{"compound": "MgSc₂Hf", "space_group": "P4/mmm, No. 123", "method": "vdW-DF3-opt2", "ΔH_f [eV/atom]": -0.03}
{"compound": "CaLaIrRuSn2", "space_group": "Pmm2", "method": "DFT-HSE06", "density of electronic states g(E) within roughly 0.4 eV on either side of the Fermi level [states/eV per atom]": 0.441, "highest phonon frequency at q = 0 for the cell used in the calculation [cm-1]": 213.2}
{"compound": "Ca₃AlO", "space_group": "Pm-3m, No. 221", "system": "+1% [110] uniaxial strain", "method": "DFT-PBEsol", "remark": "doubtful: the k-mesh, or the interpolation on it, may be too coarse; without LO-TO splitting", "highest optical phonon frequency at Γ [cm-1]": 288}
{"compound": "TaAu", "space_group": "P4/nmm, No. 129", "method": "DFT-r2SCAN", "atomic volume [Å³ per atom]": 17.6}
{"compound": "MgLa₂", "space_group": "Cmcm, No. 63", "system": "+0.5% biaxial strain parallel to (001)", "method": "DFT-r2SCAN", "lowest zone-center optical phonon frequency (negative if imaginary) [cm-1]": 27.24}
{"compound": "InAl₂Ga₂PAs₄", "space_group": "Cm, No. 8", "method": "DFT-r2SCAN", "atomic volume [Å³ per atom]": 23.3}
{"compound": "NbW₄Mo", "space_group": "C2/m, No. 12", "system": "at a pressure of 2 GPa", "method": "DFT-HSE06", "density of electronic states g(E) within roughly 0.2 eV on either side of the Fermi level [states/eV per atom]": 0.299}
{"compound": "Ga₅Al₂NAs₆", "space_group": "R3m, No. 160", "method": "DFT-r2SCAN", "density ρ [g cm⁻³]": 4.857, "average distance from each atom to its closest neighbor [Å]": 2.344, "a-axis lattice constant [Å]": 3.915, "cell length c [Å]": 66.92, "average N-site bond length (4 nearest neighbors) [Å]": 2.220}
{"compound": "AuCdAlTe₃", "space_group": "Cm, No. 8", "method": "DFT-HSE06", "electron effective mass [m0]": 0.09}
{"compound": "PbSiAs₂", "space_group": "I-42d, No. 122", "method": "DFT-HSE06", "calculated E_g (direct) [eV]": 0.473}
{"compound": "AlInGaBAs4", "space_group": "Pm", "method": "DFT-PBEsol", "bulk modulus [GPa]": 76}
{"compound": "In₄Br₃Cl", "space_group": "Cm, No. 8", "method": "DFT-PBEsol", "electron effective mass [m0]": 0.19}
{"compound": "Mo₆RuNi", "space_group": "Pm-3, No. 200", "method": "DFT-PBEsol", "remark": "without LO-TO splitting", "highest optical phonon frequency at Γ [cm-1]": 284}
{"compound": "NiSbTe", "space_group": "P3m1, No. 156", "method": "r2SCAN+rVV10", "remark": "without LO-TO splitting", "highest optical phonon frequency at Γ [cm-1]": 228}
{"compound": "Sc2TeS", "space_group": "R3m", "system": "+2% biaxial strain in the (11-20) plane", "method": "DFT-HSE06", "remark": "doubtful: the average over energy may be far from the value at the Fermi level itself, and can even change the other way", "density of electronic states g(E) within roughly 0.2 eV on either side of the Fermi level [states/eV per atom]": 0.152}
{"compound": "Co₂CuAl", "space_group": "I4/mmm, No. 139", "method": "OFR2", "ΔH_f [eV/atom]": -0.12}